DFT results

Formula	Space group	Method	Result
Ca$_{8}$Ni$_{2}$Zn	Cm	DFT-r2SCAN	first-neighbor distance r(Ca–Ni) 2.91 Å; first-neighbor distance r(Ca–Zn) 3.15 Å
Bi2Sn2O7	Cc	DFT-r2SCAN	first-neighbor distance r(Sn–O) 2.03 Å; first-neighbor distance r(Bi–O) 2.22 Å
NbNi$_{4}$Ir	F$\bar{4}$3m	DFT-r2SCAN	shortest Ni–Ni distance 2.32 Å; first-neighbor distance r(Nb–Ni) 2.74 Å; first-neighbor distance r(Ni–Ir) 2.74 Å
Cu$_{12}$Sb$_{3}$AsS$_{16}$	Amm2	DFT-r2SCAN	first-neighbor distance r(As–S) 2.28 Å; first-neighbor distance r(Cu–S) 2.28 Å; first-neighbor distance r(Sb–S) 2.42 Å